Computed values

[r2SCAN meta-GGA] AlInAsSb (space group P3m1): lattice parameter along the a axis = 4.331 Å, c-axis length = 7.112 Å
[DFT-LDA] MoW₆ (space group Fmmm), (100) slab, 7.9 Å thick film: work function = 4.6 eV
[DFT (PBEsol)] Ga₇ZnCa₂ (space group P4̄m2): average DOS within approximately ±0.4 eV of the Fermi level = 0.239 states/eV per atom
[HSE06 hybrid DFT] La8Ge5As (space group I-4), neutral Ge vacancy (site 1 of 2), 28-atom cell: average DOS within approximately ±0.4 eV of the Fermi level = 0.686 states/eV per atom
[rev-vdW-DF2] Hf₃S₂SeTe₃ (space group R3), 2D sheet, 1-layer-thick film: work function = 4.9 eV
[HSE06 hybrid DFT] CoFe₂Hf₆N₆ (space group Fmmm): net magnetic moment μ = 0.3 μB/atom
[HSE06 hybrid DFT] Fe₃N₂ (space group Pnma), (001) slab, 5.5 Å thick film: calculated band gap Eg = 0.0 eV
[DFT-LDA] Ta2Mo2CN3 (space group P3m1): average DOS within approximately ±0.4 eV of the Fermi level = 0.321 states/eV per atom
[EAM (force field)] MoW₃ (space group P4/nmm), (100) slab, 4.7 Å thick film: γ_surf = 2.9 J m-2
[MS-B86bl] Mg3Pd2Ag3 (space group P-62m), neutral Mg vacancy, 24-atom cell: average DOS within approximately ±0.4 eV of the Fermi level = 0.317 states/eV per atom
[HSE06 hybrid DFT] PtV₃Zr₂ (space group P6₃/mmc), neutral vanadium antisite on the Zr site, 36-atom supercell, referenced to the pure elements (remark: doubtful: it includes the strain energy of another functional's geometry): E_form = 1.3 eV
[DD-r2SCANH] AgYTe₂O₈ (space group I4̄), substitutional Se impurity at the Te site (Se_Te) (site 1 of 2), 1 of 8 replaced: calculated largest energy gap near the Fermi level = 2.934 eV, calculated gap between the highest occupied and lowest unoccupied levels = 2.934 eV
[r2SCAN meta-GGA] Be2Cd2Zn3S7 (space group Cm), neutral S vacancy (next to 1 Be, 1 Cd and 2 Zn), 42-atom cell, from the pure elements: E_form = 3.6 eV
[r2SCAN meta-GGA] LaNa₂O₆I (space group R3̄), substitutional F impurity at the O site (F_O), 1 of 18 replaced: net spin magnetic moment per cell = 1 μB, maximum atom-resolved spin moment = 0.166 μB
[r2SCAN+rVV10] AlInSe₂ (space group C2/c): calculated Eg (direct) = 0.738 eV
[DFT-LDA] InAl7N8 (space group Pm), neutral N vacancy (site 3 of 8), 32-atom cell, from the pure elements (remark: doubtful: it includes the strain energy of another functional's geometry): E_form = 4.7 eV